Simulation summary

- osbornite (TiN), +1% biaxial strain in the (111) plane: r2SCAN electronic DOS in a window of about ±0.2 eV centered on the Fermi energy 0.417 states/eV per atom, mean magnitude of the group velocity on the Fermi surface 7.111 10⁵ m/s, strain energy 3.444 meV per atom, half-trace of the in-plane stress tensor (compression negative) 5.807 GPa